First-principles data

We ran HSE on a (110)-oriented film of BeGeN2 (film thickness ~7 Å, plane indexed on the ordered lattice) and found that its ionization potential (IP) is 6.65 eV.
When a neutral vacant sulfur site (Va_{S}) (site 3 of 6) in Mg3Cd2HgS6 [No. 8] (36-atom supercell, referenced to the pure elements) is calculated with r²SCAN, the E_f is 4.04 eV.
We ran rev-vdW-DF2 on Bi4SeTe5 [No. 10] (remark: doubtful) and found that its extinction coefficient at 589 nm is 6.177.
We ran PET-OMat-S (machine-learned potential) on a neutral vacant gallium site (Va_{Ga}) in InGaAl3P5 [No. 1] (40-atom supercell, referenced to the pure elements) and found that its E_f is 4.50 eV.
When Ti6NbMoCo4 [No. 139] is calculated with GGA-PBEsol, the average DOS within approximately ±0.4 eV of the Fermi level is 1.025 states/eV per atom, the G_Hill is 52.27 GPa, the modulus of elasticity (Hill average) is 143.2 GPa, the largest normal-mode wavenumber at the simulation cell's Brillouin-zone center is 329.6 cm^-1, the excess enthalpy over a mechanical mixture of P4/mmm Ti3MoCo2 and P4/mmm Ti3NbCo2 is 11.65 meV per atom and the νH is 0.370.
When AgCuNiSn (010) [No. 11] (8.6 Å thin film) is calculated with vdW-DF2 (remark: doubtful: it includes the strain energy of another functional's geometry), the surface energy is 0.28 J/m².
When MnReFe4Al6 [No. 12] is calculated with GGA-PBEsol, the crystallographic density Dx is 7.075 g/cm³, the mean NN distance is 2.472 angstrom, the lattice parameter a is 8.245 angstrom, the lattice constant b is 5.788 angstrom, the length of lattice vector c is 6.516 angstrom and the conventional-cell β is 109.0 °.
We ran PET-OMAD-S (machine-learned potential) on La3ScLu4S12 [No. 6] and found that its E_form is -1.92 eV per atom.
When Mn2TiS4 [No. 12] is calculated with SevenNet-l3i5 (machine-learned potential), the volume is 15.6 A^3/atom.
We ran r²SCAN on a (010)-oriented film of CaMgO2 (around 9 angstroms thick, outermost magnesium swapped out for zinc) and found that its ionization potential (IP) is 4.34 eV.
When the (010) surface of Li2Ba2ZrS5 [C2/m] (6.0 Å film) is calculated with HSE, the mean NN distance is 2.469 angstrom, the extent of the slab's atomic coordinates along the surface normal is 5.141 angstrom and the closest atom–atom distance is 2.250 angstrom.
We ran HISS on a (11-20)-oriented film of Pt2ZnGe2 (approximately 9 Å thick, indexed in the ordered unit cell, with Ag on the outermost Pt sites) and found that its work function φ is 4.39 eV.
When a 2D form of WReS4 [No. 8] (1 ML) is calculated with r2SCAN+D3(BJ), the energy of cleavage is 0.47 J/m².
We ran r²SCAN on the (110) surface of MgYPt2 [P4/mmm] (4.9 Å film) and found that its work function φ is 3.52 eV.
We ran r²SCAN on Sc4Zn3Al [R-3m] and found that its E_form is -0.45 eV per atom.
When a neutral vacant zinc site (Va_{Zn}) in Pd6CuZn2 [No. 69] (27-atom supercell, referenced to the pure elements) is calculated with HSE (remark: doubtful: it includes the strain energy of another functional's geometry), the E_f is 2.86 eV.
When a neutral Sb vacancy (site 1 of 2) in Al6PAs3Sb2 [Pm] (24-atom cell) is calculated with r²SCAN, the average outward displacement of the defect's nearest neighbors is -0.219 angstrom and the max. displacement of host atoms is 0.333 angstrom.
When a neutral Ti-on-Nb antisite (site 3 of 3) in Nb3TiC2Sn2 [P3m1] (32-atom cell) is calculated with MS1, the average DOS within approximately ±0.4 eV of the Fermi level is 0.507 states/eV per atom.
When MgHg2Se3 (100) [No. 44] (4.3 Å thin film) is calculated with DFT-LDA, the computed VBM–CBM gap is 1.66 eV.
When a neutral vacant cadmium site (Va_{Cd}) (site 1 of 4) in Cd7S5Se2 [No. 119] (28-atom supercell, referenced to the pure elements) is calculated with r²SCAN, the E_f is 4.25 eV.
When LaTiAlGe2 (100) [No. 119] (8.1 Å thin film) is calculated with r2SCAN+SOC (remark: doubtful: it includes the strain energy of another functional's geometry), the surface energy is 1.39 J/m².
We ran GGA-PBEsol on MnZn2N3 (110) [No. 36] (9.4 Å thin film) (remark: not the ground state; doubtful: the result may have an error that comes from the set-up or the analysis) and found that its max. atomic spin moment ms is 1.543 Bohr magnetons.
When Fe4CoGa2 (0001) [No. 166] (5.8 Å thin film) is calculated with r²SCAN, the average DOS within approximately ±0.2 eV of the Fermi level is 0.650 states/eV per atom, the electron spin polarization in an energy window around EF is -49.71 % and the max. atomic spin moment ms is 2.868 Bohr magnetons.
We ran DFT-LDA on a neutral lithium antisite on the yttrium site (Li_{Y}) in LiYF4 [No. 88] (cell size N_atoms = 24) and found that its total spin moment ms of the cell is 2.001 Bohr magnetons and its max. atomic spin moment ms is 0.452 Bohr magnetons.